Q: What does ωB97X-D3(BJ) give for the gas-phase ligand-exchange reaction TaI5 + SiH2Cl2 → TaClI4 + SiH2ClI?
A: The r(Ta–Cl) for the bond formed in the first product is 2.31 Å, the Mayer bond order of the new Ta-Cl bond in the first product is 1.17, the Hirshfeld atomic charge of tantalum in product 1 is 0.38 e, the Si-I bond length in the second product (bond formed by the reaction) is 2.41 Å, the Mayer bond order of the new Si-I bond in the second product is 1.18 and the Hirshfeld partial charge q(Si) in the second product is 0.30 e.

Q: What does ωB97X-D3(BJ) give for gaseous TaCl3I (name: trichloroiodotantalum)?
A: The Ta–Cl distance (center to ligand) is 2.272 Å, the r(Ta-I) is 2.598 Å, the smallest Cl–Ta–Cl valence angle is 105 °, the maximum Cl-Ta-Cl angle is 122 °, the smallest ∠(Cl–Ta–I) is 105 ° and the max. bond angle Cl-Ta-I is 116 °.